| formula | system | method | remark | result |
|---|---|---|---|---|
| non-crystalline In-Ga oxide of metal composition In:Ga = 1:5 | Ga atom (bonded to 4 O at 1.84 to 1.89 Å) (the lower in coupling of 2 such), defect-free, quenched sample 1 | r2SCAN | such values missed their lab check; a learned potential made the glass | quadrupole interaction constant C_Q of the ⁷¹Ga nucleus -3.6 MHz; EFG asymmetry parameter η 0.87 |
| the reaction ScCp2Cl* + H* → ScCpCl* + CpH* on Sc/Si-terminated ScSi(010) (axes c < a < b) | - | harmonic transition-state theory on RPBE//rev-vdW-DF2 | the saddle is only one stage's, and another may be higher; DFT didn't follow the whole path | log10 of the forward rate constant in s⁻¹ at 200 °C, per site at unit coverages -1.3; log10 of the forward rate constant in s⁻¹ at 300 °C, per site at unit coverages 1.3; log10 of the forward rate constant in s⁻¹ at 400 °C, per site at unit coverages 3.0 |
| OH-terminated amorphous SiO2 (4.1 OH nm⁻²) | C atom (in C11H24HfN3; bonded to H, 2 C and Hf; one of 5 alike) of reacted HfCp(NMe2)3 (turned into C11H24HfN3 (with H from the slab, on O)), coverage 0.69 per nm² | r²SCAN ΔSCF on r²SCAN+rVV10 geometries | its lab check passed, but had no case like this; one small patch, and a learned potential made the glass; the surface is metastable, as it has a lower form; other products may be lower | C 1s BE (vs. E_vac of the adsorbate-free surface, one-point calibration to experiment) 290.17 eV |
| amorphous InGaZnO4 of low density (5.53 g/cm³) | 10 O atoms (those within 4 Å of the defect) at an O vacancy holding one H (charge -1; as H on metal; the missing O was bonded to 1 In, 2 Ga and 1 Zn; nearest metals Ga at 1.8 Å, In at 2.5 Å, Ga at 2.5 Å, Zn at 2.7 Å and Zn at 2.9 Å) | r2SCAN | not checked against measurements; a learned potential made the glass; it may ionize in a larger cell; metals trap two of the electrons, and in HSE06 such forms are almost never as stable as charge +1; includes a lasting rearrangement of the glass; without the cell's charged background, about 0.2 eV higher per unit of positive charge | average initial-state O 1s BE shift vs. the same atoms in the defect-free cell -0.20 eV |
| non-crystalline Ga-Zn oxide of metal composition Ga:Zn = 5:1 | O vacancy holding two H (charge +1; as one H on metal and a hydroxyl; the missing O was bonded to 3 Ga; nearest metals Ga at 1.8 Å, Ga at 1.9 Å, Ga at 2.3 Å, Zn at 2.8 Å and Ga at 3.0 Å) | LAK on r²SCAN geometries | not checked against measurements; a learned potential made the glass; this form is never the stable one in HSE06 | standard deviation σ of the entire In, Ga and H hyperfine pattern in ESR 119.3 mT; second-moment width √M_2 of the full In, Ga and H ESR hyperfine envelope omitting the nucleus with the largest share of M_2 4.9 mT; effective fraction of the ~170-atom cell over which the spin is delocalised (participation ratio) 0.027 |
| pair of bare Ru(0001) and, as its reference, amorphous TiO2 with 4.1 OH/nm² | initial uptake of tricarbonyl(trimethylenemethane)ruthenium after the inhibitor trimethoxy(propyl)silane (100 Pa; a layer with a one-molecule gap in each cell wherever it stays), precursor at 10 Pa | transition-state theory on rev-vdW-DF2//r²SCAN+rVV10 (no better than guessing on published processes) | this method missed its lab check on sticking probabilities; first steps on ideal surfaces, not a film's selectivity; one patch of a glass that a learned potential made; the limits are for a further step that takes 1 s or no time; this approach missed its lab check on selectivity; uptake on Ru(0001) may be too high | lower limit of log_10[R_uptake(Ru(0001))/R_uptake(TiO2)] at 250 °C 11.0; upper bound of log_10(r_Ru(0001)/r_TiO2), r = uptake rate, at 250 °C 13.5 |
| gaseous acetylacetone (enol) (Hacac) | C atom (bonded to 3 H and C; C-C 1.49 Å), isolated molecule | r²SCAN ΔSCF on r²SCAN+rVV10 geometries | - | C 1s CEBE (vs. vacuum, calibrated to one measured line) 291.21 eV; carbon 1s core-electron binding energy shift (ΔCEBE) from C bonded to 4 H in gaseous CH4 0.37 eV; C 1s BE shift, initial-state part (reference: C bonded to 4 H in gas-phase CH4) 0.96 eV; C 1s core-level shift minus its initial-state part, relative to C bonded to 4 H in gas-phase CH4 -0.59 eV |
| interfacial S in the Rh(111)/Ti-TiN(111) coincidence interface (Ti-terminated TiN) | one solute atom per 1.00 nm², matched at 16:13 surface cells, rotated by 13.9°, TiN strained by -0.4% and -0.4% | PBEsol | the same calculation in r2SCAN missed its lab check; an idealized interface, with no sites tried inside the TiN; the conductor would break within itself first | change in ideal work of separation per segregant atom, Rice-Wang thermodynamic model, segregant on the Rh fracture surface (negative if embrittling) -2.59 eV |